Computed values

RuFe in Cmmm was studied in DFT (PBE), where its mean atomic volume equals 13.2 Å^3/atom.